First-principles data

When the reaction SiHCl3(g) → SiCl3* + H* (dissociative adsorption) at the two atoms of one dimer (bare Ge and bare Ge) on clean silicon (001) surface with a 2×1 reconstruction (2.36 nm² cell) is calculated with transition-state theory on HSE06-D3(BJ)//r2SCAN+rVV10 (remark: r2SCAN+rVV10 missed its lab check on barriers), the log10(rate/s⁻¹) per free site from the gas at 1 Torr, 400 °C is 0.4, the log10(rate/s⁻¹) per free site from the gas at 1 Torr, 600 °C is 0.7, the log10(rate/s⁻¹) per free site from the gas at 1 Torr, 800 °C is 0.8, the log10(rate/s⁻¹) per free site from the gas at 1 Torr, 1000 °C is 1.0, the log10 of the surface reaction rate constant in s⁻¹, starting from the adsorbed state, at 400 °C is 7.1 and the log10 of the surface reaction rate constant in s⁻¹, starting from the adsorbed state, at 600 °C is 8.2. We ran transition-state theory on HSE06-D3(BJ)//r2SCAN+rVV10 on the reaction BCl3(g) + H* → BCl2* + HCl(g) (exchange with a surface group; the two bonds swap partners) at a surface Si atom that is rebonded to a step on H-terminated Si(001)-(2×1) with rebonded SB steps (4.73 nm² cell) (remark: not checked against measurements) and found that its log10(rate/s⁻¹) per free site from the gas at 1 Torr, 400 °C is -5.6, its log10(rate/s⁻¹) per free site from the gas at 1 Torr, 600 °C is -3.7, its log10(rate/s⁻¹) per free site from the gas at 1 Torr, 800 °C is -2.5, its log10(rate/s⁻¹) per free site from the gas at 1 Torr, 1000 °C is -1.6, its log10 of the surface reaction rate constant in s⁻¹, starting from the adsorbed state, at 400 °C is 2.3 and its log10 of the surface reaction rate constant in s⁻¹, starting from the adsorbed state, at 600 °C is 4.6. When the etch step (*O)3Si(SH) + HF(g) → (*O)2SiF(SH) + *OH (HF breaking the Si-O back bond) on α-cristobalite SiO2(101) with 4.9 single silanols per nm² (1.63 nm² cell) is calculated with transition-state theory on HSE06-D3(BJ)//r2SCAN+rVV10 with a ωB97M-V cluster correction (remark: r2SCAN+rVV10 missed its lab check on barriers), the log10(r/s⁻¹) for barrier crossing per vacant site from the gas at 1 Torr and 25 °C is -12.8, the log10(r/s⁻¹) for barrier crossing per vacant site from the gas at 1 Torr and 250 °C is -6.4, the log10(r/s⁻¹) for barrier crossing per vacant site from the gas at 1 Torr and 600 °C is -3.0, the log10 k (k in s⁻¹, reaction from the adsorbed state, 25 °C) is -11.1, the log10 k (k in s⁻¹, reaction from the adsorbed state, 250 °C) is -1.3 and the log10 k (k in s⁻¹, reaction from the adsorbed state, 600 °C) is 4.0. When the etch step (*N)2(*NH)SiF + CHF3(g) → (*N)2SiF2···*NH(CHF2) (CHF3 adding across the Si-N back bond (to *NH)) on β-Si3N4(0001) with 6.0 F and 6.0 NH per nm² (1.50 nm² cell) is calculated with transition-state theory on HSE06-D3(BJ)//r2SCAN+rVV10 (remark: r2SCAN+rVV10 missed its lab check on barriers), the log10(r/s⁻¹) for barrier crossing per vacant site from the gas at 1 Torr and 25 °C is -64.7, the log10(r/s⁻¹) for barrier crossing per vacant site from the gas at 1 Torr and 250 °C is -36.9, the log10(r/s⁻¹) for barrier crossing per vacant site from the gas at 1 Torr and 600 °C is -21.9, the log10 k (k in s⁻¹, reaction from the adsorbed state, 25 °C) is -56.8 and the log10 k (k in s⁻¹, reaction from the adsorbed state, 250 °C) is -27.9.